Simulation summary

Sc₂Ga₄AlInO₁₂ (C2, #5), +2% axial strain in the [100] direction / optB86b-vdW / computed electronic band gap 2.74 eV